Calculations on the H-transfer step from adsorbed CH₃CH₂OH to the W(110) surface, CH₃CH₂OH* → CH₃CHOH* + H* with r2SCAN+rVV10//rev-vdW-DF2 (remark: the same calculation in rev-vdW-DF2 missed its lab check) yield a barrier height from the adsorbed reactant to the transition state of 0.66 eV and a TS energy vs. gas-phase reactant of -0.48 eV. Calculations on an O atom (bonded to 2 Ga and 2 Zn; 2.83 Å from the defect) at interstitial H (charge -1; as H on metal; nearest metals Zn at 1.7 Å, Ga at 1.8 Å, Zn at 2.7 Å, Ga at 2.9 Å and Zn at 3.0 Å) in amorphous form of InGaZnO₄ with r2SCAN (remark: not checked against measurements; a learned potential made the glass; usually not the lowest form at this charge; without the cell's charged background, about 0.2 eV higher per unit of positive charge; with the core hole its sign may differ) yield an initial-state O 1s core-level binding energy shift relative to the O average in the defect-free film of -0.24 eV and an O 1s BE shift (initial state only, same atom, defective minus pristine) of -0.07 eV. With r2SCAN with spin–orbit coupling + Boltzmann transport with a constant mean free path, we obtain for La2Ni2In (P4/mbm) (r2SCAN structure) (remark: the same calculation in r2SCAN missed its lab check; the mean Hall coefficient's sign depends on the scattering that is assumed) an initial slope dρ_H/dB of the ordinary Hall resistivity for B ∥ a at 295 K (negative if electron-like) of 2.30 ×10⁻¹⁰ m³/C, an ordinary Hall resistivity per unit field ρ_H/B at 295 K for weak B along c (negative for electron-like conduction) of 1.22 ×10⁻¹⁰ m³/C and a direction-averaged ordinary low-field Hall coefficient R_H at 295 K (negative for electrons) of 1.94 ×10⁻¹⁰ m³/C. Calculations on the reaction Zn* + 2 F* + HCl(g) → ZnFCl(g) + HF(g) at the added Zn atom (originally bonded to 5 F) on ZnF₂(110) with an extra ZnF₂ formula unit (in-plane supercell area: 1.65 nm2) with HSE06-D3(BJ)//r2SCAN+rVV10 (remark: r2SCAN+rVV10 missed its lab check on which materials etch) yield an overall reaction energy per atom removed of 1.42 eV.